Computed values

| Crystal | Space group | System | Method | Computed min. direct gap [eV] |
|---|---|---|---|---|
| rhombohedral K4ZnAs2 | R-3m | (11-20) surface plane, film thickness 14.2 Å | PBE0@PBE | 1.649 |
| ThTe3 | P21/m | sheet, 2 layers | r²SCAN+D3(BJ) | 0.945 |